Simulation summary

r2SCAN predicts that ordered Hg<sub>0.5</sub>Mg<sub>0.5</sub>Se in Pmc2<sub>1</sub> (ε<sub>biax</sub> = +3.6% in the (001) plane, all other strains zero) has a calculated band gap of 0.96 eV.
r2SCAN predicts that SrMnCoP<sub>2</sub> in I-4m2 (constrained to the SrMnIrP<sub>2</sub> lattice) has a calculated band gap of 0.00 eV.